| Compound | System | Theory | Remark | Number of Bader electrons that the electrode gains from the defect | Bader charge of the F atom [e] |
|---|---|---|---|---|---|
| substitutional F at the O site in an amorphous HfO2 stack between TiN(001) electrodes with 5.2 extra O/nm² | 1.9 Å from the outermost atomic plane of the electrode at interface 1, coordinated by 1 Hf and 1 Ti, 8.6×10¹³ cm⁻² | LAK | one site in one model | 0.28 | -0.77 |